{"formula": "P on S's site in free-standing monolayer 1T-PtS2", "xc": "rev-vdW-DF2", "favored charge state with the Fermi energy at the gap centre [e]": 0.00}
{"formula": "gas-phase ion-pair formation e⁻ + GaH3(NHMe2) → GaH3⁻ + HNMe2⁺ + e⁻", "xc": "B2GP-PLYP-D3(BJ)//ωB97X-D3(BJ)", "remark": "not checked against measurements", "thermodynamic energy threshold E_thr at 0 K [eV]": 9.04}
{"formula": "amorphous indium gallium zinc oxide (In:Ga:Zn = 1:2:1 in atomic ratio) with interstitial oxygen", "case": "at a site where it rests at charge 0 as a peroxide ion, with O bonded to Ga at 1.89 Å, Zn at 2.09 Å, and O bonded to Zn at 2.03 Å, In at 2.16 Å, Fermi level at the conduction band minimum, against ½O2", "xc": "HISS", "remark": "a learned potential made the glass; not checked against measurements, and a related check on crystals missed; a single hole may be bound too weakly; one site in one model; a lower form of another sort isn't counted", "E^f (q = -1) [eV]": 0.24}
{"formula": "MoO2Br2(g) + 5 SiH4(g) → MoSi2(s) + SiBr2(g) + 2 SiO(g) + 10 H2(g)", "xc": "RPBE//rev-vdW-DF2", "remark": "this method missed its lab check, putting depositions too far uphill", "reaction energy (electronic) [eV]": 2.06, "Gibbs free energy change at 200 °C for gaseous reactants and products each at 1 bar [eV]": -2.20, "Gibbs free energy change at 300 °C for gaseous reactants and products each at 1 bar [eV]": -3.00, "Gibbs free energy change at 400 °C for gaseous reactants and products each at 1 bar [eV]": -3.82}
{"formula": "dipolar dissociation (DD) channel e⁻ + O3 → O⁻ + [O2]⁺ + e⁻ (gas phase)", "case": "parent molecule: ozone", "xc": "B2GP-PLYP-D3(BJ)//ωB97X-D3(BJ)", "remark": "not checked against measurements", "thermodynamic energy threshold E_thr at 0 K [eV]": 10.96}
{"formula": "cyclic CCCH(O)CHCH adsorbed on the Ru(10-11) surface", "xc": "rev-vdW-DF2", "total net Bader charge summed over the adsorbate atoms [e]": -1.13, "work function shift on adsorption at 1 adsorbate per 0.93 nm² [eV]": -0.58, "largest harmonic frequency of the adsorbed species [cm⁻¹]": 3104}
{"formula": "bare W(110) versus methylated amorphous SiO2 (a model of SiOCH), with 2.8 Si-CH3 and 1.4 OH per nm²", "case": "initial uptake of tetrakis(dimethylamido)hafnium after the inhibitor trimethoxy(propyl)silane (100 Pa; a full layer wherever it stays), precursor at 10 Pa", "xc": "transition-state theory on optB88-vdW//r²SCAN+rVV10 (no better than guessing on published processes)", "remark": "r2SCAN+rVV10 missed its lab check on sticking probabilities; first steps on ideal surfaces, not a film's selectivity; one patch of a glass that a learned potential made; the slab may have a lower form; this approach missed its lab check on selectivity", "log10 of the ratio of the uptake rate on W(110) to that on SiOCH at 150 °C": -14.8}
{"formula": "In-Ga-Zn oxide (amorphous, 2:1:2 metal atomic ratio)", "case": "Ga atom (bonded to 4 O; 3.90 Å from the defect) at an O vacancy (charge 0; the missing O was bonded to 1 In, 1 Ga and 2 Zn; nearest metals Zn at 1.5 Å, Ga at 1.7 Å, In at 1.9 Å, Zn at 2.6 Å and Zn at 3.6 Å)", "xc": "DFT (r2SCAN)", "remark": "such values missed their lab check; a learned potential made the glass", "⁷¹Ga quadrupole coupling C_Q (eQV_zz/h) [MHz]": -6.9, "asymmetry parameter η of the electric field gradient tensor": 0.60}